DFT results

| Formula | Space group | System | Method | Remark | Result |
|---|---|---|---|---|---|
| AlCuPtPd | Fmmm | - | r2SCAN meta-GGA | - | average DOS within approximately ±0.4 eV of the Fermi level 0.250 states/eV per atom; modulus of rigidity (Hill average) 66.09 GPa; E_VRH 178.2 GPa; energy relative to the composition-weighted average of Pt2CuAl and Pd2CuAl in their Pmmm forms -14.58 meV atom⁻¹; ν_VRH 0.348; longitudinal sound velocity v_l (polycrystalline) 4.874 km/s |
| ordered Ta0.5Nb0.5W | P4/mmm | - | HSE06 hybrid DFT | - | average DOS within approximately ±0.4 eV of the Fermi level 0.661 states/eV per atom |
| Al8HfSc3 | P3m1 | - | DFT (PBEsol) | - | average DOS within approximately ±0.4 eV of the Fermi level 0.530 states/eV per atom |
| Ru5WSi4 | P4/mmm | Pd_Ru center (8-fold site), dopant: Pd, 20% | DFT (PBEsol) | doubtful | average DOS within approximately ±0.4 eV of the Fermi level 0.378 states/eV per atom |
| Cu2Au4Sr3 | C2/m | - | r2SCAN+rVV10 | - | average DOS within approximately ±0.4 eV of the Fermi level 0.369 states/eV per atom |
| BiPd6Zr | P4/mmm | Pd_Bi^{0} center, supercell of 32 atoms | r2SCAN-L | - | average DOS within approximately ±0.4 eV of the Fermi level 0.418 states/eV per atom |
| AlPt3Ca2Si4 | C222 | - | HSE06 hybrid DFT | - | average DOS within approximately ±0.4 eV of the Fermi level 0.286 states/eV per atom |
| MgRh2Si | P4/mmm | - | DFT-LDA | - | average DOS within approximately ±0.4 eV of the Fermi level 0.351 states/eV per atom |
| TlWOBr4 | C2/m | - | vdW-DF-cx | - | average DOS within approximately ±0.4 eV of the Fermi level 0.580 states/eV per atom |
| AlYGe | I4/mmm | Hf_Y center, 1 out of 10 | rev-vdW-DF2 | - | average DOS within approximately ±0.4 eV of the Fermi level 0.428 states/eV per atom |
| Sn2Ag3NiPd2 | Pm | Pt_Pd center (site 2 of 2), 1 out of 8 | r2SCAN meta-GGA | - | average DOS within approximately ±0.4 eV of the Fermi level 0.458 states/eV per atom |
| NiPdHf2Si4 | Pm | - | DFT (PBEsol) | - | average DOS within approximately ±0.4 eV of the Fermi level 0.470 states/eV per atom |